Calculated properties

LiCrSe2 (Cmmm) by r2SCAN meta-GGA => largest atomic moment 2.98 μB, magnetisation 0.47 T, size of the spin polarisation at Fermi level 99 %, lead of parallel spins over the best other order 4.3 meV per magnetic atom